compound, symmetry, system, theory, remark, result, measured
Al4CoCuTi2, No. 166, "+1% (11-20) biaxial strain, out-of-plane dimension fixed", r2SCAN, -, D(E) averaged from about 0.2 eV below to about 0.2 eV above E_F 0.762 states/eV per atom; strain-induced change in total energy 2.249 meV/atom; mean in-plane stress (negative in compression) 2.624 GPa, -
AlGaIn2O6, No. 8, +0.5% (010) biaxial strain, SevenNet-0 (machine-learned potential), -, atomic volume 12.4 Å³/atom, -
CeFeGe2, No. 63, -, optB86b-vdW, doubtful: it includes the strain energy of another functional's geometry, formation energy from the elements -0.53 eV atom⁻¹, -
ferroelectric orthorhombic zirconium dioxide, -, +4.5% shear deformation between [010] and [100], r2SCAN, doubtful, CBM effective mass 1.91 m0, -
LaGaB2O6, R-3, on the lattice of YGaB2O6, TASK, doubtful, hole effective mass (harmonic mean over directions) 2.116 m0, -
LuSe2, No. 12, -, HSE03, -, calculated direct band gap 2.108 eV, -
ReS8TiV2, No. 25, Pmm2 atomic arrangement with 57% mixed pairs, rVV10, -, D(E) averaged from about 0.4 eV below to about 0.4 eV above E_F 0.289 states/eV per atom; spin polarisation near the Fermi level 33.96 %; largest local spin magnetic moment μ_spin 0.796 Bohr magnetons, -
Al2AsIn2PSb2, No. 38, -, MS1, -, formation energy from the elements -0.27 eV atom⁻¹, -
Ag2AuPt, No. 166, -1.2% [0001] uniaxial strain, PET-MAD-S 1.6 (machine-learned potential), -, "strain-induced change in total energy 1.163 meV/atom; uniaxial stress (+ tensile, − compressive) -1.723 GPa", -
La2MgSn2Zn, No. 71, -, r2SCAN+SOC, -, formation energy from the elements -0.64 eV atom⁻¹, -
AgCo4Ti5, No. 123, -, PBEsol, doubtful, spin polarisation near the Fermi level 11.95 %, -
magnesium arsenide, No. 12, -, r2SCAN, -, calculated direct band gap 1.680 eV, "Mg3As2 (cubic, Ia-3): band gap 2.6 eV"
BNi2Ru4Ti2, No. 139, -, r2SCAN, -, D(E) averaged from about 0.2 eV below to about 0.2 eV above E_F 0.499 states/eV per atom; G_VRH 114.4 GPa; E_VRH 297.9 GPa; stiffness matrix element C11 416.2 GPa; stiffness matrix element C12 148.1 GPa; stiffness matrix element C13 203.7 GPa, -
NbIrCo2, Amm2, -, SevenNet-0 (machine-learned potential), -, atomic volume 13.2 Å³/atom, -
AgZn2Zr, No. 225, -, N12-SX, -, calculated VBM–CBM gap 0.00 eV, -
Hf4MgN2S, No. 187, -, AM05, -, D(E) averaged from about 0.2 eV below to about 0.2 eV above E_F 0.375 states/eV per atom, -
As4Se7Sn, No. 164, -, BEEF-vdW, -, CBM effective mass 0.16 m0, -
Hf7ZrC2N2, Pmm2, -, r2SCAN, -, atomic volume 15.9 Å³/atom, -
Hf2O8SiSn, No. 44, -, SevenNet-0+D3(BJ) (machine-learned potential), -, formation energy from the elements -2.85 eV atom⁻¹, -
Al6Fe5Mn, No. 123, +1.12% shear deformation between [110] and [001], PBEsol, -, D(E) averaged from about 0.4 eV below to about 0.4 eV above E_F 1.081 states/eV per atom; spin polarisation near the Fermi level -58.63 %; largest local spin magnetic moment μ_spin 2.085 Bohr magnetons; strain-induced change in total energy 0.683 meV/atom; tangential stress 1.666 GPa, -
Ca2MoSeO8, I-4, -, LMBJ, -, calculated VBM–CBM gap 4.73 eV, -
CrHfN7Ti5, No. 160, -, PBEsol, -, atomic volume 9.5 Å³/atom, -
C32H22O2, No. 14, under an applied pressure of 2 GPa, PBEsol+D3(BJ), -, calculated VBM–CBM gap 1.59 eV, -
IrNb2O8Ru, No. 44, -, r2SCAN, -, maximum first-shell Nb–neighbour separation r_max 2.061 Å, -
C48H20I4, No. 2, -, rVV10, without LO-TO splitting, highest optical phonon frequency at Γ 3166 cm^-1, -
AsNiZn, No. 129, -, HSE06, doubtful: it includes the strain energy of another functional's geometry, total-energy difference E − E_F-43m -11.62 meV/atom, -
HgLi2Se4Si, No. 121, -, PBEsol, -, formation energy from the elements -0.71 eV atom⁻¹, -
AgAlCl6FrK, No. 216, -, r2SCAN, doubtful, hole effective mass (harmonic mean over directions) 1.193 m0, -
S2SiSnY4, No. 119, -, r2SCAN, -, D(E) averaged from about 0.2 eV below to about 0.2 eV above E_F 0.172 states/eV per atom, -
F6IrZn, No. 148, -, SevenNet-0 (machine-learned potential), -, G_VRH 15.41 GPa; E_VRH 36.33 GPa; stiffness matrix element C11 31.55 GPa; stiffness matrix element C12 -0.68 GPa; stiffness matrix element C13 20.10 GPa; stiffness matrix element C33 63.72 GPa, -
Br3C6I3, No. 15, -, SevenNet-l3i5+D3(BJ) (machine-learned potential), -, formation energy from the elements 0.14 eV atom⁻¹, -
NbV2S5Se, P3m1, -, rev-vdW-DF2, -, formation energy from the elements -1.01 eV atom⁻¹, -